Simulation summary

DFT (PBEsol) run on HfAuGa (space group F-43m) finished: harmonic mean of the directional hole effective masses = 0.713 m_e, GH = 55.65 GPa, Hill-averaged Young's modulus = 147.0 GPa, elastic modulus C11 = 186.4 GPa, elastic modulus C12 = 111.6 GPa